gaseous GaEt2⁻, singlet, anion of: diethylgallium by ωB97X-D3(BJ) -> zero-point energy 3.429 eV
gaseous Sb(OEt)3⁺, doublet, rearranged, cation of: triethoxoantimony by ωB97X-D3(BJ) -> zero-point energy 5.711 eV
gaseous VS2⁻, triplet, anion of: vanadium disulfide by ωB97X-D3(BJ) -> zero-point energy 0.072 eV
gaseous ZrF(OH)3, name: fluorotrihydroxozirconium by ωB97X-D3(BJ) -> zero-point energy 1.050 eV, lowest harmonic frequency 82 cm^-1, highest harmonic vibrational frequency 4028 cm^-1
gaseous CFBrI, name: bromofluoroiodomethyl radical by ωB97X-D3(BJ) -> zero-point energy 0.201 eV
gaseous AlH(tBu), name: (tert-butyl)hydridoaluminium by ωB97X-D3(BJ) -> zero-point energy 3.445 eV
gaseous HfF(OH)2, name: fluorodihydroxohafnium by ωB97X-D3(BJ) -> zero-point energy 0.717 eV, lowest harmonic frequency 46 cm^-1, highest harmonic vibrational frequency 4030 cm^-1
gaseous YCl3⁻, doublet, anion of: yttrium trichloride by ωB97X-D3(BJ) -> zero-point energy 0.072 eV
gaseous CoCp(PH3), name: (cyclopentadienyl)(phosphine)cobalt by ωB97X-D3(BJ) -> zero-point energy 3.045 eV
gaseous RhCp(C4H6), name: (butadiene)(cyclopentadienyl)rhodium by ωB97X-D3(BJ) -> zero-point energy 4.752 eV
gaseous PCl2(NEt2)⁻, doublet, anion of: dichloro(diethylamino)phosphine by ωB97X-D3(BJ) -> zero-point energy 3.871 eV
gaseous PbOF2⁺, doublet, cation of: difluorooxolead by ωB97X-D3(BJ) -> zero-point energy 0.138 eV